- AlN, missing N atom neighboring Li at the Al position (V_N–Li_Al), charge -2, spin 1/2, about Cs symmetry, nucleus: Al with 4 N at 1.86 to 1.91 Å, 5.86 Å from the atom with the most spin, mean of 2 alike: HSE06 ²⁷Al quadrupolar coupling constant -3.36 MHz, electric field gradient asymmetry parameter 0.86, Voronoi spin population of the atom 0.009 electrons, s-orbital spin population in the atom's PAW sphere 0.002 electrons, local p-channel spin population (PAW-sphere projection) 0.003 electrons, atomic d spin population ρ_d (PAW sphere) 0.001 electrons
- alpha-Al2O3 in R-3c, interstitial Rh, charge +2, spin 1/2, about Ci symmetry, nucleus: Al with 6 O at 1.80 to 2.10 Å, 2.86 Å from the atom with the most spin, mean of 2 alike: r²SCAN on HSE06 geometries ²⁷Al quadrupolar coupling constant 2.62 MHz, Voronoi spin population of the atom -0.001 electrons